DFT results

formula & space group & case & method & vacuum work function [eV] \\
\hline
ordered W$_{0.5}$Mo$_{0.5}$Ge$_{2}$ (110) surface & P4/mmm & 4.7 Å slab & HSE06 & 4.65 \\